First-principles data

lead metaborate (P21/c), (010) surface
functional: r²SCAN
ionization potential: 6.4 eV

GaOF (Pna21), spin polarisation off
functional: r2SCAN+rVV10
volume per atom: 10 Å³/atom

Cu3Rb2O4 (C2/m)
functional: r2SCAN+U
volume per atom: 17 Å³/atom

Ti4N3 (Cmmm), (010) surface
functional: r²SCAN
surface energy: 1.9 J/m²

NaSr2GdSn12O16 (Pm)
functional: r²SCAN
mass per unit volume: 5.70 g cm⁻³
atomisation energy per atom: 4.69 eV per atom

germanium dibromide (Pnma), (100) surface
functional: r2SCAN+rVV10
surface energy: 0.1 J/m²

RuTe7S4O28 (P1)
functional: r2SCAN+rVV10
mass per unit volume: 4.61 g cm⁻³
E_hull (compound itself excluded from the hull): 26 meV/atom
atomisation energy per atom: 4.15 eV per atom

FeB-type TiSi (Pnma), (210) surface
functional: r²SCAN
workfunction: 4.4 eV

Th3N4 (R-3m)
functional: r²SCAN
shear modulus G: 52 GPa
Young's modulus E: 140 GPa

USbO5 (C2/c)
functional: r2SCAN+U
maximum local moment m_max: 0.84 Bohr magnetons
net magnetization: 0.00 T
energy of the lowest non-ferromagnetic order relative to the ferromagnetic state: -1 meV per magnetic atom

FeB-type hafnium monosilicide, (110) surface
functional: r²SCAN
surface energy: 1.9 J/m²

CoTiO3 (R-3)
functional: a search for hops corrected in HSE06 (with a learned potential, which alone relaxed some or all structures)
activation energy for oxygen migration by the vacancy mechanism along the most favourable path, calculated with HSE06: 0.82 eV

Cd(NH3)4C2O4 (P-1)
functional: r2SCAN+rVV10
compression modulus: 17 GPa

AlPt3GeSi (P21/c)
functional: r²SCAN
magnetic moment per atom: 0.0 Bohr magnetons per atom

CaSr2GeI2 (C2/m), (001) surface, slab: large
functional: the study of adsorption in HSE06+D4 (starting from r2SCAN+rVV10's structures)
E_ads of CO (HSE06+D4): -0.77 eV

InMoB (Cmmm)
functional: r²SCAN
magnetic moment per atom: 0.0 Bohr magnetons per atom

Ni2Sc2Y5 (C2/c)
functional: a learned potential, on a structure that the potential relaxed and DFT didn't
MLIP-relaxed volume (no DFT relaxation): 25.15 Å³/atom
formation energy from a machine-learning potential on its own relaxed structure without DFT relaxation: -0.198 eV per atom
energy relative to competing phases from a machine-learning potential, on a geometry optimized with the potential but not with DFT: 30 meV/atom

Zr3GeO8 (I-42m)
functional: r²SCAN
optical dielectric constant: 4.78
frequency of the lowest Γ-point optical mode: 134 cm^-1
wavenumber of the highest vibrational mode at the Brillouin zone center with TO–LO splitting: 798 cm^-1

SiOS3 (P31)
functional: r²SCAN
formation energy per atom: -1.0 eV per atom

calcium nitride (C2/m)
functional: r²SCAN
compression modulus: 60 GPa

CoSi2O5 (C2/m)
functional: r2SCAN+U+rVV10
theoretical minimum direct band gap: 3.33 eV

Na2Cs3GeAs3 (C2/m)
functional: HSE06
theoretical band gap: 1.4 eV

Ag9Ru10Zr5MgSc10 (I4)
functional: r²SCAN
mass per unit volume: 7.83 g cm⁻³
E_hull (compound itself excluded from the hull): 18 meV/atom
atomisation energy per atom: 5.07 eV per atom
electronic density of states at the Fermi level N(E_F): 0.31 per eV per atom

W2NbC3 (P-62m)
functional: r²SCAN
volume per atom: 11 Å³/atom